DFT results

| Crystal | Symmetry | System | Method | Remark | Result |
|---|---|---|---|---|---|
| single Cu adatom at an A step (with a square microfacet) of Hf(0001) | - | - | transition-state theory on RPBE with PBEsol's prefactor | the same calculation in r2SCAN+rVV10 missed its lab check on barriers; the slab's magnetism may be an artefact | k_hop,down per path (T = 25 °C) 660 s⁻¹; k_hop,down per path (T = 100 °C) 54000 s⁻¹; k_hop,down per path (T = 250 °C) 8.4e+06 s⁻¹; k_hop,down per path (T = 400 °C) 1.4e+08 s⁻¹ |
| fluorine-doped silicate glass (SiOF) with 7 at% F (Si₃₆F₈O₆₈ supercell) | - | reaction Si-O + H2S → Si-SH + H-O of one molecule with one Si-O bond, at one 1.62 Å bond picked for a low transition state, with the attacked Si bonded to 1 F and 3 O, and the leaving O to 2 Si at an angle of 122° to the bond | PBE0-D3(BJ) on r2SCAN+rVV10 geometries | barely checked against measurements; the glass is a bond-switching model; probably about 0.2 eV too low, to judge by coupled cluster on molecules | reaction barrier measured from the free molecule and the empty glass 1.33 eV; energy barrier relative to the most stable pre-reaction complex at the bond 1.38 eV |
| hexagonal lanthanum(III) oxide | - | Cr(La), charge 0, spin 3/2, about Cs symmetry, nucleus: La with 7 O at 2.37 to 2.78 Å, 3.9 Å from the atom with the most spin, mean of 2 alike | hybrid DFT (HSE06) | hardly checked against measurements for such a metal; the isotropic part lacks core polarization | ¹³⁹La isotropic hyperfine coupling constant -1.34 MHz; anisotropic ¹³⁹La hyperfine coupling constant b (A∥ = a + 2b) -0.26 MHz |
| an O vacancy near the interface of amorphous SiO2 on monolayer MoS2 | - | 6.5 Å into the amorphous SiO2 from interface 2, at a site bonded to 2 Si, Fermi level at the VBM of monolayer MoS2, against O2 molecules | HSE06+D3(BJ) | one site in one model; not checked against measurements | formation energy of the 0 charge state 5.36 eV |
| cubic gallium(III) arsenide | - | N(As)-V(As) complex, net spin 0 μB at charge +1 and 1 μB at charge 0 | HISS | one charge is never the lowest (negative U); such values missed their lab check | FWHM at 0 K of the luminescence from hole capture by a centre of charge 0 0.19 eV |
| gas-phase protolysis Ir(acac)3 + HI → Ir(acac)2I + Hacac | - | Hacac: acetylacetone (enol), acac: acetylacetonate | ωB97X-D3(BJ) | - | entropy of reaction at 298 K and 1 bar 54.9 J/(mol K); ZPE contribution to the enthalpy of reaction 10.6 kJ mol⁻¹ |
| clean (-111) surface of monoclinic HfO₂ | - | ordered monolayer of the carboxylic acid C12H25NO2 (R-COOH → RCOO* + H*, R = 11-aminoundecyl, H* on a surface anion), 2.29 molecules per nm², 1 per cell | rev-vdW-DF2 | this kind of calculation missed its lab check; such tilts were far too large | angle between the chain axis and the surface normal 67 degrees |
| Ir(100) surface reaction Cp → cyclo[CCHCHCHCH] + H (all species adsorbed) | - | - | optB88-vdW//rev-vdW-DF2 | the same calculation in rev-vdW-DF2 missed its lab check | intrinsic activation energy of the surface step, from the adsorbed reactant 1.32 eV |
| the reactant complex of the gas-phase silylation GaF3 + Si2Cl6 → Ga(SiCl3)F2 + SiCl3F | - | singlet | ωB97X-D3(BJ) | - | entropy minus the summed entropies of the isolated reactants, all at 1 bar and 298 K -152.6 J/(mol K); gallium–chlorine interatomic distance for the additional bond joining the reactants 2.43 Å; Ga-Cl MBO (additional reactant–reactant bond) 0.39; Hirshfeld group charge Q of the atoms originating from the first reactant -0.24 e |
| Al8SbAs7 | F-43m | Bi on Al's site, an ordered alloy, on the 16e site with 4 As neighbours at a mean 2.48 Å | DFT (r2SCAN) | - | Bader charge of the Bi atom in charge state +2 0.62 e; Bader charge of the Bi atom in charge state +1 0.67 e; Bader charge of the Bi atom in charge state 0 0.71 e |
| bare cubic TaN(100), distorted | - | O atom (bonded to H and C, and to Ta of the surface) of intact adsorbed CF3COOH, coverage 0.65 per nm² | PBEsol ΔSCF on r2SCAN+rVV10 geometries | its lab check passed, but had no case like this; the thin slab distorts; the surface is metastable, as it has a lower form; the slab is probably too thin, so it may be 0.4 eV off | E_B(O 1s) (E_F = 0, calibrated to one experimental line) 533.26 eV |
| amorphous In-Ga-Zn-O (In:Ga:Zn = 4:1:1) | - | In atom (bonded to 6 O at 2.06 to 2.24 Å), defect-free, quenched sample 6 | LAK on r2SCAN geometries | such values missed their lab check, which had only other elements; a learned potential made the glass | ¹¹⁵In quadrupolar coupling constant C_Q -183 MHz |
| decomposition of chemisorbed or physisorbed CH₂C(C)NCCHN to surface-bound CHC(C)NCCHN and H on Co/Si-terminated CoSi₂(110) | - | - | harmonic transition-state theory on r2SCAN+rVV10//rev-vdW-DF2 | the same calculation in rev-vdW-DF2 missed its lab check on barriers | log10 of the forward rate constant in s⁻¹ at 200 °C 7.5; log10 of the forward rate constant in s⁻¹ at 300 °C 8.5; log10 of the forward rate constant in s⁻¹ at 400 °C 9.2; log10 of the reverse rate constant in s⁻¹ at 300 °C, per site at unit coverages 9.2 |
| amorphous In-Ga-Zn oxide (In:Ga:Zn = 2:3:1) | - | O atom (bonded to 2 In and 1 Ga at 1.81 to 2.13 Å), defect-free, quenched sample 6 | LAK on r2SCAN geometries | such values missed their lab check; a learned potential made the glass | oxygen-17 quadrupolar coupling C_Q 4.78 MHz |
| amorphous In-Ga-Zn oxide (In:Ga:Zn = 5:1:6) | - | In atom (bonded to 6 O; 3.06 Å from the defect) at interstitial H (charge +1; as a hydroxyl; nearest metals Zn at 2.5 Å, Zn at 2.5 Å, Zn at 2.5 Å, Zn at 2.6 Å and Zn at 2.8 Å) | HSE06 on r2SCAN geometries | such values missed their lab check, which had only other elements; a learned potential made the glass; includes a lasting rearrangement of the glass; the sign means little, as η is near 1 | ¹¹⁵In quadrupolar coupling constant C_Q 230 MHz |
| bare, unpassivated (110) InP | - | N atom (in C2H6N; bonded to 2 C, and to P of the surface) of reacted Sn(NMe2)4 (split into C6H18N3Sn (on In) and C2H6N (on P)), coverage 0.68 per nm² | r2SCAN ΔSCF on r2SCAN+rVV10 geometries | its lab check passed, but had no case like this; other products may be lower | N 1s BE (vs. E_vac of the adsorbate-free surface, one-point calibration to experiment) 403.78 eV |
| Ru(0001), with a full layer of H in fcc hollows | - | N atom (bonded to 2 H and C, and to Ru of the surface; donating an H bond to O) of intact adsorbed (3-aminopropyl)triethoxysilane, coverage 0.63 per nm² | PBEsol ΔSCF on r2SCAN+rVV10 geometries | its lab check passed, but had no case like this; at best metastable, as a reacted form is lower | E_B(N 1s) (E_F = 0, calibrated to one experimental line) 399.17 eV |
| 3C-carborundum | F-43m | S(C), charge +1, 1 unpaired electron, no free-carrier scattering, 1e20 defects/cm³ | HSE06 (partly with r2SCAN force constants) + T-matrix and Boltzmann transport | the same calculation in r2SCAN missed its lab check on dopants that give free carriers; the defect's scattering is probably a little low; leaves out scattering by the defect's spin or reorientation; may not be converged in the phonon mesh | phononic thermal conductivity k_ph at 200 K 504 W m-1 K-1; phononic thermal conductivity k_ph at 400 K 234 W m-1 K-1; phononic thermal conductivity k_ph at 600 K 158 W m-1 K-1 |
| Al(N(CH3)2)Cl adsorbed on Al/Cu-terminated θ-CuAl2(101) | - | - | rev-vdW-DF2 | this method missed its lab check | ΔE_f (vs. Al(s), CH₄(g), NH₃(g), HCl(g), H₂(g)) -0.96 eV |
| Si–Ge bond scission in aqueous SiH(GeH₃)₂-GeH₃, a molecular model of SiGe, by H2O with the aid of H₃PO₄ | - | 3 further explicit waters, etchant at 1 mol/L, direct path with no adduct | r2SCAN-D4/SMD//B3LYP-D4 | this method missed its lab check | Gibbs energy change ΔG for forming the prereaction complex from the separated reactants at 25 °C 31.7 kJ mol⁻¹; Gibbs energy of the first transition state relative to the separated reactants (Si-O forms, Si-Ge breaks and 2 H transfers, 25 °C) 130.8 kJ/mol; G(intermediate) − G(separated reactants) at 25 °C (bond broken, new group on the center) 114.7 kJ mol⁻¹; Gibbs energy ΔG at 25 °C of transition state 2 (3 hydrogen transfers) referenced to infinitely separated reactants 105.6 kJ mol⁻¹; G(product complex) − G(separated reactants) at 25 °C -0.6 kJ mol⁻¹ |
| amorphous InGaO_x (In/Ga = 1/1) | - | Ga atom (neighbours O at 1.82, 1.83 and 1.84 Å; H at 1.64 Å; nearest metal In at 2.97 Å; 1.64 Å from the defect) at an O vacancy holding one H (charge -1; as H on metal; the missing O was bonded to 1 In and 3 Ga; nearest metals In at 1.5 Å, Ga at 1.7 Å, Ga at 2.1 Å, Ga at 2.7 Å and Ga at 3.0 Å) | HSE06 ΔSCF on r2SCAN geometries | not checked against measurements; a learned potential made the glass; metals trap two of the electrons, and in HSE06 such forms are almost never as stable as charge +1; includes a lasting rearrangement of the glass; without the cell's charged background, about 0.2 eV higher per unit of positive charge | Ga 2p core-level binding energy shift relative to the Ga average in the defect-free film -0.17 eV |
| α-quartz SiO2 | P3221 | interstitial F, net spin 1 μB at charge 0 and 0 μB at charge -1 | HISS | this method missed its lab check | (−1/0) CTL above the VBM 2.72 eV; (−1/0) CTL below the CBM 6.25 eV |
| α-AlF3(01-12) at its sixfold site | - | ligand transfer F* + Sn(acac)2 → acac* + SnF(acac), which hands acac to a top Al atom (originally bonded to 6 F), 1.92 nm² cell | ωB97M-V//r2SCAN+rVV10 | not checked against measurements; the product has a lower form | reaction energy from the separated reactants to the separated products -1.01 eV; ΔE_des of the gaseous product 2.77 eV |
| clean Cu(100) | - | surface Cu atom (bonded to 8 Cu, and to C and Ru of the adsorbate; 0.1 Å above the adsorbate-free surface's top heavy atom) beside intact adsorbed Ru(EtCp)2, coverage 0.99 per nm² | r2SCAN ΔSCF on r2SCAN+rVV10 geometries | its lab check passed, but had no case like this; partly dissociated, with a bond stretched by over 18% | E_B(Cu 2p3/2) (E_F = 0, calibrated to one experimental line) 932.81 eV; Cu 2p3/2 core-level shift with respect to the substrate line 0.01 eV; initial-state contribution to the Cu 2p3/2 core-level shift relative to the substrate peak 0.14 eV; final-state contribution to the Cu 2p3/2 core-level shift relative to the substrate peak -0.13 eV |